{"formula": "the reaction AlCl2I* → AlClI* + Cl* on Al/Sc-terminated Al3Sc(111)", "xc": "harmonic transition-state theory on r2SCAN+rVV10//rev-vdW-DF2", "remark": "the same calculation in rev-vdW-DF2 missed its lab check on barriers", "log₁₀ of the forward rate constant k_f (s⁻¹) at 200 °C": 8.8, "log₁₀ of the forward rate constant k_f (s⁻¹) at 300 °C": 9.5, "log₁₀ of the forward rate constant k_f (s⁻¹) at 400 °C": 10.0, "log10 of the reverse rate constant in s⁻¹ at 300 °C, per site at unit coverages": 9.5, "log10 of the reactive sticking coefficient at 300 °C": 0.0}
{"formula": "the reaction CCHCHCHCC* → CCHCHCHC* + C* on Ru(0001)", "xc": "harmonic transition-state theory on optB88-vdW//rev-vdW-DF2", "remark": "the same calculation in rev-vdW-DF2 missed its lab check on barriers", "log₁₀ of the forward rate constant k_f (s⁻¹) at 200 °C": 4.9, "log₁₀ of the forward rate constant k_f (s⁻¹) at 300 °C": 6.4, "log₁₀ of the forward rate constant k_f (s⁻¹) at 400 °C": 7.4, "log10 of the reverse rate constant in s⁻¹ at 300 °C, per site at unit coverages": 0.1}
{"formula": "the reaction SiHF3* → SiF3* + H* on Ir(111)", "xc": "harmonic transition-state theory on RPBE//rev-vdW-DF2", "remark": "the path may rise further; it probably has a faster way to split; only an estimate, as no saddle converged; the reactant is unbound in this method, so this means little", "log₁₀ of the forward rate constant k_f (s⁻¹) at 200 °C": 12.2, "log₁₀ of the forward rate constant k_f (s⁻¹) at 300 °C": 12.2, "log₁₀ of the forward rate constant k_f (s⁻¹) at 400 °C": 12.2}
{"formula": "the reaction SiOC(CH3)(CHC(CH3)(O))* → acac* + Si* on Si-terminated NiSi2(111)", "case": "acac: acetylacetonate", "xc": "harmonic transition-state theory on RPBE//rev-vdW-DF2", "log₁₀ of the forward rate constant k_f (s⁻¹) at 200 °C": 5.4, "log₁₀ of the forward rate constant k_f (s⁻¹) at 300 °C": 7.0, "log₁₀ of the forward rate constant k_f (s⁻¹) at 400 °C": 8.0, "log10 of the reverse rate constant in s⁻¹ at 300 °C, per site at unit coverages": 4.6}
{"formula": "surface reaction Al(CH3)3(a) → Al(CH3)2(a) + CH3(a) on Al-terminated θ-CuAl2(001) in the presence of preadsorbed Cl (8.2 atoms nm⁻²)", "case": "surface cell area 1.46 nm²", "xc": "harmonic transition-state theory on rev-vdW-DF2", "remark": "this method missed its lab check on clean surfaces' barriers; the surface itself rearranges; the layer rearranges into a higher form than its reference, and a lower one may exist; may be too fast, as any rise to the separated fragments isn't counted", "log₁₀ of the forward rate constant k_f (s⁻¹) at 200 °C": 6.5, "log₁₀ of the forward rate constant k_f (s⁻¹) at 300 °C": 7.7, "log₁₀ of the forward rate constant k_f (s⁻¹) at 400 °C": 8.6}
{"formula": "the reaction CH3CHCH* → CH3CCH* + H* on Ru/Si-terminated CsCl-type RuSi(110)", "xc": "harmonic transition-state theory on r2SCAN+rVV10//rev-vdW-DF2", "remark": "the same calculation in rev-vdW-DF2 missed its lab check on barriers", "log₁₀ of the forward rate constant k_f (s⁻¹) at 200 °C": 4.6, "log₁₀ of the forward rate constant k_f (s⁻¹) at 300 °C": 6.1, "log₁₀ of the forward rate constant k_f (s⁻¹) at 400 °C": 7.2, "log10 of the reverse rate constant in s⁻¹ at 300 °C, per site at unit coverages": 9.6}
{"formula": "AlF_ads → Al_ads + F_ads on the (110) surface of molybdenum", "xc": "harmonic transition-state theory on optB88-vdW//rev-vdW-DF2", "remark": "the same calculation in rev-vdW-DF2 missed its lab check on barriers", "log₁₀ of the forward rate constant k_f (s⁻¹) at 200 °C": 0.6, "log₁₀ of the forward rate constant k_f (s⁻¹) at 300 °C": 2.7, "log₁₀ of the forward rate constant k_f (s⁻¹) at 400 °C": 4.1, "log10 of the reverse rate constant in s⁻¹ at 300 °C, per site at unit coverages": 9.0, "log10 of the reactive sticking coefficient at 300 °C": 0.0}
{"formula": "surface reaction SiCl2(CH3)2_ads → SiCl(CH3)2_ads + Cl_ads on single-crystal Cu(111)", "xc": "harmonic transition-state theory on r2SCAN+rVV10//rev-vdW-DF2", "remark": "the same calculation in rev-vdW-DF2 missed its lab check on barriers", "log₁₀ of the forward rate constant k_f (s⁻¹) at 200 °C": 3.3, "log₁₀ of the forward rate constant k_f (s⁻¹) at 300 °C": 4.9, "log₁₀ of the forward rate constant k_f (s⁻¹) at 400 °C": 6.0, "log10 of the reverse rate constant in s⁻¹ at 300 °C, per site at unit coverages": -0.8, "log10 of the reactive sticking coefficient at 300 °C": -6.5}
{"formula": "surface reaction CH3CHOH_ads → CH3CHO_ads + H_ads on single-crystal W(110)", "xc": "harmonic transition-state theory on RPBE//rev-vdW-DF2", "log₁₀ of the forward rate constant k_f (s⁻¹) at 200 °C": 7.9, "log₁₀ of the forward rate constant k_f (s⁻¹) at 300 °C": 8.8, "log₁₀ of the forward rate constant k_f (s⁻¹) at 400 °C": 9.4, "log10 of the reverse rate constant in s⁻¹ at 300 °C, per site at unit coverages": -2.9}
{"formula": "the reaction SiClI* → SiCl* + I* on Si-terminated C49-TiSi2(021) (axes a < c < b)", "xc": "harmonic transition-state theory on r2SCAN+rVV10//rev-vdW-DF2", "remark": "the same calculation in rev-vdW-DF2 missed its lab check on barriers; the saddle is mainly another motion than the bond's breaking", "log₁₀ of the forward rate constant k_f (s⁻¹) at 200 °C": 9.8, "log₁₀ of the forward rate constant k_f (s⁻¹) at 300 °C": 10.3, "log₁₀ of the forward rate constant k_f (s⁻¹) at 400 °C": 10.7, "log10 of the reverse rate constant in s⁻¹ at 300 °C, per site at unit coverages": 2.4}
{"formula": "reaction Ti(NH3)(Cp)* → Ti(Cp)* + NH3* on N/Ti-terminated TiN(100)", "xc": "harmonic transition-state theory on rev-vdW-DF2", "remark": "this method missed its lab check on barriers; the saddle has no imaginary mode on a rigid slab", "log₁₀ of the forward rate constant k_f (s⁻¹) at 200 °C": 7.3, "log₁₀ of the forward rate constant k_f (s⁻¹) at 300 °C": 8.3, "log₁₀ of the forward rate constant k_f (s⁻¹) at 400 °C": 9.0, "log10 of the reverse rate constant in s⁻¹ at 300 °C, per site at unit coverages": 9.7}
{"formula": "the reaction chain-C6* → 2 CCC* on Si-terminated tetragonal MoSi2(112)", "case": "chain-C6: a chain of bare carbon atoms", "xc": "harmonic transition-state theory on r2SCAN+rVV10//rev-vdW-DF2", "remark": "the same calculation in rev-vdW-DF2 missed its lab check on barriers", "log₁₀ of the forward rate constant k_f (s⁻¹) at 200 °C": -15.4, "log₁₀ of the forward rate constant k_f (s⁻¹) at 300 °C": -10.3, "log₁₀ of the forward rate constant k_f (s⁻¹) at 400 °C": -6.6}